Q: What does r2SCAN give for Lu2Si2O7 [P43212] (remark: signs depend on the cell's orientation)?
A: The electronic contribution to the Pockels coefficient r41 is 0.00 pm/V.

Task: estimate the r2SCAN result for aluminium nitride (AlN) [F-43m, No. 216] (remark: signs depend on the cell's orientation).
Answer: electronic contribution to the Pockels coefficient r41 0.01 pm/V

Task: estimate the r2SCAN result for Li2SrSiO4 [P3121] (remark: signs depend on the cell's orientation).
Answer: electronic contribution to the Pockels coefficient r41 0.00 pm/V and electronic contribution to the Pockels coefficient r11 -0.09 pm/V

Q: What does r2SCAN give for CuAlSeS [I212121, No. 24] (remark: signs depend on the cell's orientation)?
A: The electronic contribution to the Pockels coefficient r41 is -0.23 pm/V, the electronic contribution to the Pockels coefficient r52 is -0.23 pm/V and the electronic contribution to the Pockels coefficient r63 is -0.23 pm/V.

Task: estimate the r2SCAN result for Al4CON2 [I-42m] (remark: signs depend on the cell's orientation).
Answer: electronic contribution to the Pockels coefficient r41 0.09 pm/V and electronic contribution to the Pockels coefficient r63 0.09 pm/V

Task: estimate the r2SCAN result for WZ aluminium arsenide (remark: signs depend on the cell's orientation).
Answer: electronic contribution to the Pockels coefficient r33 -1.59 pm/V, electronic contribution to the Pockels coefficient r51 0.69 pm/V and electronic contribution to the Pockels coefficient r13 0.71 pm/V

Q: What does r2SCAN give for BeAl2SiN4 [I-42m] (remark: signs depend on the cell's orientation)?
A: The electronic contribution to the Pockels coefficient r41 is 0.14 pm/V and the electronic contribution to the Pockels coefficient r63 is 0.14 pm/V.

Q: What does r2SCAN give for Al2AsP [P-4m2] (remark: signs depend on the cell's orientation)?
A: The electronic contribution to the Pockels coefficient r13 is -1.43 pm/V and the electronic contribution to the Pockels coefficient r51 is -1.43 pm/V.

Q: What does r2SCAN give for ordered BeGe0.5Si0.5N2 [I-4, No. 82] (remark: signs depend on the cell's orientation)?
A: The electronic contribution to the Pockels coefficient r51 is 0.06 pm/V, the electronic contribution to the Pockels coefficient r63 is 0.55 pm/V, the electronic contribution to the Pockels coefficient r13 is 0.06 pm/V and the electronic contribution to the Pockels coefficient r41 is 0.54 pm/V.

Task: estimate the r2SCAN result for MgBeS2 [I-42d] (remark: signs depend on the cell's orientation).
Answer: electronic contribution to the Pockels coefficient r41 -0.43 pm/V and electronic contribution to the Pockels coefficient r63 -0.43 pm/V

Task: estimate the r2SCAN result for InAl2N3 [Cc] (remark: signs depend on the cell's orientation).
Answer: electronic contribution to the Pockels coefficient r33 -0.20 pm/V and electronic contribution to the Pockels coefficient r11 -0.18 pm/V

Q: What does r2SCAN give for wurtzite Ge0.5Si0.5 (remark: signs depend on the cell's orientation)?
A: The electronic contribution to the Pockels coefficient r33 is 0.00 pm/V, the electronic contribution to the Pockels coefficient r13 is -0.06 pm/V and the electronic contribution to the Pockels coefficient r51 is -0.05 pm/V.